Computed values

Within SOGGA, a neutral copper antisite on the germanium site (Cu_Ge) in hexagonal CuTiGe in P6₃mc, no. 186 (36-site supercell) is found to have a density of electronic states g(E) within roughly 0.4 eV on either side of the Fermi level of 0.527 states/eV per atom.
a (11-20)-oriented hexagonal CaAuP surface in P6₃/mmc, no. 194 (d_slab = 8.5 Å) was studied in r²SCAN, where its ⟨dNN⟩ equals 2.568 Å, its slab thickness between the outermost nuclei equals 6.766 Å and its minimum atomic pair distance r_min equals 2.361 Å.
Within HSE06, a thin film exposing the (0001) face of Rh₂Ni₃ (~10 Å slab cut parallel to {111} of the cubic parent structure, with Pt occupying the outermost Ni sites) is found to have a computed VBM–CBM gap of 0.0 eV.
Within r2SCAN+rVV10+SOC, a chlorine substitutional on selenium (Cl_Se) in monoclinic PtPdTe₂Se₂ in P2₁/c, no. 14 (on 1 of 8 sublattice sites) (remark: doubtful: it includes the strain energy of another functional's geometry) is found to have a substitution energy of -0.4 eV.